DFT results

bare Ru(0001), reaction MoCl5 → MoCl4* + Cl* at a full inhibitor layer of pyridine (bound by pyridine → pyridine*; 2.5 per nm²), 1.57 nm² cell
functional: r²SCAN+rVV10
remark: includes a rearrangement of the surface; the inhibitors move aside, over an unknown barrier
reacting Mo-Cl distance at the transition state: 2.98 Å
reacting Mo-Ru distance at the transition state: 3.67 Å
reacting Cl-Ru distance at the transition state: 3.37 Å

bare W(110), reaction MoCl5 → MoCl4* + Cl* at a full inhibitor layer of butylphosphonic acid (bound by BuPO3H2 → PC4H10O3* + ½ H2; 5.4 per nm²), 1.48 nm² cell
functional: r²SCAN+rVV10
remark: an unconfirmed saddle
reacting Mo-Cl distance at the transition state: 3.39 Å
reacting Cl-W distance at the transition state: 5.98 Å

clean TiSi2(001) with the C54 structure, reaction MoCl5 → MoCl4* + Cl* at a full inhibitor layer of pyridine (bound by pyridine → C5H4N* + H*; 3.8 per nm²), less one molecule per cell,, surface cell area 1.57 nm²
functional: r²SCAN+rVV10
remark: the inhibitors move aside, over an unknown barrier; the slab has a lower form
reacting Mo-Cl distance at the transition state: 3.08 Å
reacting Mo-Si distance at the transition state: 2.62 Å
reacting Cl-Si distance at the transition state: 3.14 Å

bare (100) face of TiN, reaction MoO2Cl2 → MoO2Cl* + Cl* at a full inhibitor layer of benzotriazole (bound by benzotriazole → C6H4N3* + ½ H2; 5.0 per nm²), surface cell area 1.78 nm²
functional: r²SCAN+rVV10
remark: its electronic state is in doubt
reacting Mo-Cl distance at the transition state: 2.90 Å
reacting Cl-Ti distance at the transition state: 2.94 Å

bare Cu(111) slab, reaction MoCl5 → MoCl4* + Cl* at a full inhibitor layer of acetylacetone (enol) (bound by Hacac → C5H7O2* + ½ H2; 2.7 per nm²), less one molecule per cell,, surface cell area 1.48 nm²
functional: r²SCAN+rVV10
remark: an unconfirmed saddle
reacting Mo-Cl distance at the transition state: 3.57 Å
reacting Mo-Cu distance at the transition state: 2.53 Å
reacting Cl-Cu distance at the transition state: 2.50 Å

bare Pt(111), reaction MoCl5 → MoCl4* + Cl* at a full inhibitor layer of 3-hexyne (bound by hexyne → C6H9* + ½ H2; 3.0 per nm²), less one molecule per cell,, 1.67 nm² cell
functional: r²SCAN+rVV10
remark: an unconfirmed saddle
reacting Mo-Cl distance at the transition state: 3.28 Å
reacting Mo-Pt distance at the transition state: 3.58 Å
reacting Cl-Pt distance at the transition state: 2.42 Å

bare Mo(110) slab, reaction MoCl5 → MoCl4* + Cl* at a full inhibitor layer of trichloro(propyl)silane (bound by Si(nPr)Cl3 → SiC3H7* + 3 Cl*; 2.0 per nm²), less one molecule per cell,, surface cell area 1.54 nm²
functional: r²SCAN+rVV10
remark: an unconfirmed saddle; the inhibitors move aside, over an unknown barrier; the reference layer relaxed to a lower form
reacting Mo-Cl distance at the transition state (shorter of two): 2.46 Å
reacting Mo-Cl distance at the transition state (longer of two): 2.90 Å
reacting Mo-Mo distance at the transition state: 2.74 Å

bare Co(0001) slab, reaction MoCl5 → MoCl4* + Cl* at a full inhibitor layer of (dimethylamino)trimethylsilane (bound by SiMe3(NMe2) → SiC5H14N* + ½ H2; 2.0 per nm²), less one molecule per cell,, surface cell area 1.47 nm²
functional: r²SCAN+rVV10
reacting Mo-Cl distance at the transition state: 3.04 Å
reacting Cl-Co distance at the transition state: 2.40 Å